Crystal, Symmetry, Theory, ε_s
trigonal ordered Na₀.₅Li₀.₅BeP, P3̄m1, PBEsol, 14.4